A H interstitial defect in ordered In₀.₂₅Al₀.₇₅Sb [I-42m] was studied in r²SCAN, against HSE06's band edges, where its depth of the donor charge transition level from the CBM equals 0.98 eV, its defect acceptor level above the valence band edge equals 0.62 eV, its depth of the defect's deepest level from the nearer band edge equals 0.62 eV and its defect formation energy of interstitial hydrogen in the +1 charge state for EF at the top of the valence band equals 1.32 eV.

BeTiN2 [P3m1] was studied in r²SCANh, where its calculated minimum direct energy gap equals 2.85 eV, its density equals 4.01 g cm⁻³ and its signed distance to the hull of all other phases (positive above) equals 62 meV atom⁻¹.